Computed values

compound  space group  case  functional  remark  result
zinc blende SiGe  -  uniaxial ε_[001] = +2%, ε⊥ = 0  GFN1-xTB (tight binding)  -  directionally averaged hole effective mass (harmonic mean) 0.199 m₀; strain energy 3.257 meV/atom; longitudinal stress in uniaxial tension (+) or compression (−) 2.211 GPa
Ga1 In3 P4  Amm2  under biaxial strain of +2.25% in the (001) plane  GLLB-SC  -  directionally averaged hole effective mass (harmonic mean) 0.193 m₀
Bi6S4Se2Te3  Cm  -  r²SCAN+D3(BJ)  doubtful  directionally averaged hole effective mass (harmonic mean) 0.270 m₀
CuAgSc2S3Te  Cm  on the lattice of CuAgAl2S3Te  vdW-DF  -  directionally averaged hole effective mass (harmonic mean) 0.980 m₀
C2H7NS  Cc  at p = 1.5 GPa  TASK  -  directionally averaged hole effective mass (harmonic mean) 1.326 m₀
Mg2CdHgTe4  I-4  -1.5% biaxial strain in the (001) plane  r2SCAN meta-GGA  -  directionally averaged hole effective mass (harmonic mean) 0.315 m₀; strain energy 1.999 meV/atom; mean in-plane normal stress in the tension-positive convention -0.607 GPa
Ga2CS  P-4m2  -  r2SCAN meta-GGA  -  directionally averaged hole effective mass (harmonic mean) 0.334 m₀
C6H6N4O2  P-1  -1% biaxial strain in the (100) plane  rVV10  doubtful  directionally averaged hole effective mass (harmonic mean) 4.211 m₀